{"compound": "rock-salt NiO(001) surface", "system": "8.4 Å thick", "method": "vdW-DF-cx", "remark": "not the ground state", "density of states within about 0.2 eV of the Fermi level [states/eV per atom]": 0.825, "largest spin moment on one atom [μB]": 1.315}
{"compound": "orthorhombic ScNbSiGe(010) surface", "space_group": "Pmc2_1, orthorhombic", "system": "15.5 Å thick", "method": "DFT (PBEsol)", "surface energy [J/m²]": 2.35}
{"compound": "Zr4CrN5", "space_group": "Immm", "system": "neutral Zr vacancy (site 2 of 2), 30-atom cell, from the pure elements", "method": "r2SCAN meta-GGA", "remark": "doubtful: it includes the strain energy of another functional's geometry", "defect formation energy [eV]": 3.25}
{"compound": "Ag", "space_group": "Fm-3m", "method": "DFT (PBEsol)", "lattice constant a [Å]": 4.055, "density [g/cm³]": 10.74, "mean distance to the nearest neighbour [Å]": 2.867, "shortest distance between two atoms [Å]": 2.867, "experiment": "a = 4.08 Å, density 10.5 g/cm³ (pure)"}
{"compound": "tetragonal NbW4", "space_group": "I4/mmm, tetragonal", "system": "neutral antisite Nb on the W sublattice (next to 4 Nb and 4 W), 25-atom supercell", "method": "DFT (PBEsol)", "density of states within about 0.4 eV of the Fermi level [states/eV per atom]": 0.429}
{"compound": "tetragonal Mg2GeO4", "space_group": "I-42d, tetragonal", "method": "DFT (PBEsol)", "static permittivity": 9.7}
{"compound": "full-Heusler MnRh2Ge(110) surface", "system": "4.3 Å thick", "method": "r2SCAN meta-GGA", "remark": "doubtful: it includes the strain energy of another functional's geometry", "surface energy [J/m²]": 1.56}
{"compound": "monoclinic Bi3SbSe2Te4(010) surface", "space_group": "Cm, monoclinic", "system": "8.6 Å thick", "method": "DFT (PBE)", "remark": "doubtful: it includes the strain energy of another functional's geometry", "surface energy [J/m²]": 0.43}
{"compound": "orthorhombic AgSi4(100) surface", "space_group": "Fmmm, orthorhombic", "system": "7.4 Å thick", "method": "DFT (PBEsol)", "remark": "doubtful", "density of states at the Fermi level [states/eV per atom]": 0.248}
{"compound": "WMo2SnTe8", "space_group": "Pm", "system": "sheet, 2 layers", "method": "DFT-LDA", "remark": "doubtful", "work function [eV]": 4.75}
{"compound": "w-BN", "space_group": "P63mc", "system": "(10-10) surface, 4.4 Å film", "method": "GLLB-SC", "calculated band gap [eV]": 7.45, "experiment": "bulk BN (h-BN, P63/mmc): band gap 5.9 eV (approximate)"}
{"compound": "monoclinic Pt2GeSi(001) surface", "space_group": "P2_1, monoclinic", "system": "16.3 Å thick", "method": "DFT (PBEsol)", "surface energy [J/m²]": 0.91}